PBEsol+DMFT predicts that Zn3Ti2Hf in P4/mmm, #123 has a long-time d-shell moment in the paramagnet (maximum over sites) of 0.185 Bohr magnetons, an instantaneous d-shell moment (maximum over sites) of 1.739 Bohr magnetons and a quasiparticle mass enhancement of 1.198.

SevenNet-0 (machine-learned potential) gives Li2Rb2SeTe in P4mm, #99 an average volume per atom of 30 Å³/atom.

As measured, WO3 (P21/c) has a smallest direct gap of 3.5 eV (direct optical gap, photoelectrochemical). HSE06@PBE predicts that WO3 in P-421m has a calculated Eg^dir of 2.809 eV.

rVV10 predicts that C5H5NO3S in P2_1/c, #14 (under an applied pressure of 6 GPa) (remark: without LO-TO splitting) has a highest optical phonon frequency at Γ of 3246 cm^-1.

GGA-PBEsol predicts that NaFeH3 in P63/mmc (spins parallel) has an a of 5.017 Å, a lattice parameter c of 4.535 Å, a density of 2.750 g/cm3 and an average distance from each atom to its closest neighbor of 1.854 Å.

r²SCAN predicts that AuZn in P4/mmm, #123 (cell parameters taken from TaAu) has an elastic stiffness constant C13 of 61.77 GPa, an elastic stiffness constant C33 of 74.58 GPa, an elastic stiffness constant C44 of 6.39 GPa, a Hill-averaged Poisson ratio of 0.436, a polycrystalline P-wave velocity of 2.618 km/s and a vt (polycrystal) of 0.879 km/s.

LDA gives Cd2SeTe in P-4m2, #115 (under uniaxial strain of +3% in the [100] direction) an electron effective mass of 0.04 m0.

r²SCAN gives Al5AuMoTi in Pmm2, #25 a mean density of states in a window of roughly ±0.2 eV centred on EF of 0.463 states/eV per atom, a Hill shear modulus of 79.99 GPa, an isotropic Young's modulus in the Voigt–Reuss–Hill (VRH) scheme of 201.4 GPa, a Hill-averaged Poisson ratio of 0.259, a polycrystalline P-wave velocity of 6.195 km/s and a vt (polycrystal) of 3.535 km/s.

HSE predicts that Nb8In in I4/mmm has an average volume per atom of 18 Å³/atom.

HSE gives Cu2BaO2 in I4_1/amd, #141 (under uniaxial strain of +2% in the [001] direction) a calculated Eg^dir of 2.894 eV, an E(ε) − E(0) of 1.844 meV per atom and a longitudinal stress in uniaxial tension (+) or compression (−) of 1.719 GPa.

rev-vdW-DF2 predicts that PtVS2Se2 in Pm, #6 (cell parameters taken from TaPtS2Se2) has an average distance from each atom to its closest neighbor of 2.407 Å and a ⟨d⟩ from the V site to its 6 NNs of 2.460 Å.

HSE gives DyKO2 in R-3m, #166 a net spin moment of 1.2 μB/atom.

LDA predicts that Zn2InSb2 in Fmm2 has a calculated band-gap energy of 0.0 eV.

HSE06+D3(BJ) gives C14N2H6SeS in P1, #1 an E_form of 0.1 eV per atom.

r²SCAN gives ScAuPb5 in P4/mmm a density of 10.76 g/cm3, an average distance from each atom to its closest neighbor of 3.123 Å, an a of 4.760 Å, a lattice parameter c of 8.704 Å and an average distance from the Pb site to its first coordination shell of 3.375 Å.

HSEsol gives Rh3Ni3Ag2Al8 in P4/mmm (on the lattice of Rh3Ni3Cu2Al8) a calculated band-gap energy of 0.0 eV.

HSE predicts that Nb2FeBa3O9 in P-3m1, #164 (remark: doubtful) has a calculated band-gap energy of 1.2 eV.

rev-vdW-DF2 gives VSb3Se8 in R-3m, #166 a mean density of states in a window of roughly ±0.4 eV centred on EF of 0.465 states/eV per atom, a near-EF spin polarization of 13.79 % and a largest on-site spin moment of 1.001 Bohr magnetons.

HSE gives TaRh2 in Immm (on the lattice of TaPd2) a calculated band-gap energy of 0.0 eV.

HISS gives CH4N2O in P2_12_12, #18 a calculated Eg^dir of 7.818 eV and a hole effective mass mh* harmonically averaged over directions of 2.817 m0.

LDA gives a freestanding sheet of HfO2 an EA of 3.3 eV.

r²SCAN+rVV10 predicts that InCuAg in P-6m2, #187 (remark: doubtful: it includes the strain energy of another functional's geometry) has an E_form of 0.1 eV per atom.

SevenNet-0 (machine-learned potential) predicts that HgMg4O5 in I4/m, #87 (remark: without LO-TO splitting) has a highest optical phonon frequency at Γ of 571 cm^-1.

Experiment gives WO2 (P21/c) a formation enthalpy of -590 kJ/mol, or -2.04 eV/atom (298 K). HSE gives WO2 in I41/amd (remark: doubtful: it includes the strain energy of another functional's geometry) an E_form of -1.7 eV per atom.

HSE gives CuPdPtMo in F-43m, #216 a mean density of states in a window of roughly ±0.2 eV centred on EF of 0.886 states/eV per atom and an average band velocity magnitude at EF of 3.008 10⁵ m/s.

PET-OMat-S (machine-learned potential) gives Ag2BaSbSi in I4mm, #107 a bulk modulus B0 of 54 GPa.

GGA-PBEsol gives Al5P2As3 in I-4m2, #119 a low-frequency dielectric constant of 11.

SCAN+rVV10 gives AlGaS2 in P-6m2, #187 a hole effective mass mh* harmonically averaged over directions of 0.551 m0.

r²SCAN gives PbAl4Co5 in P4/mmm, #123 (remark: doubtful) a mean density of states in a window of roughly ±0.2 eV centred on EF of 0.386 states/eV per atom, a near-EF spin polarization of -16.74 % and a largest on-site spin moment of 0.955 Bohr magnetons.

HISS gives Sc2Sr2O5 in P4/mmm, #123 an electron effective mass of 0.77 m0.

HSE predicts that AgLiB2S4 in I-4, #82 (applied [110]–[001] shear of +3.38%) has an average distance from each atom to its closest neighbor of 2.068 Å, a minimum first-shell distance around Li of 2.441 Å and a longest Li–X distance (X = first-shell neighbor) of 2.465 Å.

r²SCAN gives Ca3BaO4 in Cmmm, #65 an E_form of -3.0 eV per atom.